Calculated properties

the aqueous cleavage of the Si-N bond of Si(CH3)3-NHSiH3 (a cluster model of SiCN) by OH⁻, 3 further explicit waters, etchant at 1 mol/L, associative path / PBE0-D3(BJ)/SMD//B3LYP-D4 (remark: this method missed its lab check) / Gibbs energy change ΔG for forming the prereaction complex from the separated reactants at 25 °C: 25.2 kJ/mol / free energy of the Si–O bond-forming transition state TS1 relative to the isolated reactants at 25 °C: 87.6 kJ/mol / Gibbs energy of the addition intermediate at 25 °C measured from the isolated reactants: 83.5 kJ/mol / Gibbs free energy of TS2 (Si–N bond cleavage with H transfer) relative to the separated reactants at 25 °C: 96.9 kJ/mol / G_rel of the product complex (25 °C, reference: infinitely separated reactants): -12.0 kJ/mol
single N atom inserted into amorphous Ta₃₆Si₁₄N₅₀, without quantum tunnelling, averaged across cells / RPBE + harmonic transition-state theory on rescaled r2SCAN geometries and vibrations (remark: not checked against measurements; the glass itself settled at a site, which makes this unsure; a saddle's energy may be too low, if the glass itself settled; mostly host atoms move at a saddle, so the prefactor is poor; a cell of the glass isn't fully settled; exchange with the host's own atoms wasn't searched, and may be easier; for H in metallic glasses such barriers are mostly above the measured ones; a learned potential made the glass; may be off by several orders of magnitude) / lg(D/(m²·s⁻¹)) at 25 °C: -50.4 / lg(D/(m²·s⁻¹)) at 100 °C: -41.6 / lg(D/(m²·s⁻¹)) at 400 °C: -25.9
single gas-phase pair of neutral S and Br atoms, μ < 0 if Br is δ−, lowest-energy electronic solution found / scalar-relativistic r2SCAN / dipole moment function μ(R) at R = 0.2 Å: -0.56 D / dipole moment function μ(R) at R = 0.25 Å: -2.55 D / dipole moment function μ(R) at R = 0.3 Å: -3.63 D / dipole moment function μ(R) at R = 0.35 Å: -1.98 D / dipole moment function μ(R) at R = 0.4 Å: -1.97 D / dipole moment function μ(R) at R = 0.45 Å: -0.43 D
gas-phase dissociation WCl5(OEt) → WCl4(OEt) + Cl / B2GP-PLYP-D3(BJ)//ωB97X-D3(BJ) (remark: not checked against measurements) / 0 K bond dissociation energy: 2.51 eV
NiSi (space group Pnma), Pt on Si's site / PBEsol + defect scattering theory (remark: not checked against measurements) / Δρ_0,avg/c in the dilute limit: 12.6 μΩ cm per at.%
structurally distorted (100)-oriented cubic TaN with a bare surface, Cl atom (bonded to Ta of the surface) of reacted SiHCl3 (split into Cl2HSi (on Ta) and Cl (on Ta)), at a coverage of 0.65/nm² / PBEsol ΔSCF on r2SCAN+rVV10 geometries (remark: its lab check passed, but had no case like this; the thin slab distorts; the surface is metastable, as it has a lower form; the slab is probably too thin, so it may be 0.4 eV off; other products may be lower) / binding energy of the Cl 2p3/2 photoemission line (zero at the Fermi level, calibrated using one measured line): 198.46 eV
α-cristobalite SiO2(101) with 4.9 single silanols per nm², etch step (*O)2(*S)SiF + HF(g) → (*O)(*S)SiF2 + *OH (HF breaking the Si-O back bond; S in place of one of the site's O neighbours), 1.63 nm² cell / transition-state theory on r2SCAN+rVV10 (remark: this method missed its lab check on barriers) / log10 of the rate per empty site in s⁻¹ for gas-phase reactant at 1 Torr crossing the barrier at 250 °C: -6.0 / log10 of the rate per empty site in s⁻¹ for gas-phase reactant at 1 Torr crossing the barrier at 600 °C: -2.6 / log10 k (k in s⁻¹) at 25 °C, starting from the adsorbed state: -13.6 / log10 k (k in s⁻¹) at 250 °C, starting from the adsorbed state: -2.4 / log10 k (k in s⁻¹) at 600 °C, starting from the adsorbed state: 3.6
elementary step CH₃CH₂CH₂CH* → CH₃CH₂CH₂C* + H* on the Si-terminated (210) surface of TiSi (cell with b < c < a) / harmonic transition-state theory on r2SCAN+rVV10//rev-vdW-DF2 (remark: the same calculation in rev-vdW-DF2 missed its lab check on barriers) / lg(k_fwd/s⁻¹) at 200 °C: 3.9 / lg(k_fwd/s⁻¹) at 300 °C: 5.6 / lg(k_fwd/s⁻¹) at 400 °C: 6.7 / log10 of the reverse rate constant in s⁻¹ at 300 °C, per site at unit coverages: 8.2
Br-Si(100)(2×1) with one Si-Br bond on each dimer atom, one impact of a neutral 25 eV Ar atom, incident along the normal, on a line that passes 0.93 Å from Br 2.1 Å above the top and 0.70 Å from Si at the top, slab at 0 K, depths below the host's highest atom, negative above it / r2SCAN molecular dynamics (remark: one trajectory, not a mean) / projectile depth at 38.5 fs: -2.90 Å / projectile depth at 47.4 fs: -2.76 Å / projectile depth at 69.7 fs: -2.56 Å / projectile depth at 97.2 fs: -3.02 Å / projectile depth at 117.9 fs: -3.52 Å / projectile depth at 159.9 fs: -4.58 Å
polar orthorhombic (Pca21) Hf0.75Zr0.25O2 with Sr on 6.25% of the cation sites and compensating vacancies on 3.12% of the O sites, stress-free, one quasi-random Hf23Zr7Sr2O62 cell / PBEsol (remark: not checked against measurements) / VRH bulk modulus: 195 GPa / G_VRH: 95 GPa
SiClF* → SiF* + Cl* on the Si-terminated TaSi₂(101̄2) surface / harmonic transition-state theory on r2SCAN+rVV10//rev-vdW-DF2 (remark: the same calculation in rev-vdW-DF2 missed its lab check on barriers; the saddle is mainly another motion than the bond's breaking) / lg(k_fwd/s⁻¹) at 200 °C: 9.1 / lg(k_fwd/s⁻¹) at 300 °C: 9.6 / lg(k_fwd/s⁻¹) at 400 °C: 9.9 / log10 of the reverse rate constant in s⁻¹ at 300 °C, per site at unit coverages: 4.1
acetic acid adsorbed on 4H-SiC(0001), with one H on each top Si atom, coverage 1.02 per nm², intact / HSE06-D3//r2SCAN+rVV10 (remark: not checked against measurements) / E_ads (negative for stable adsorption): -0.28 eV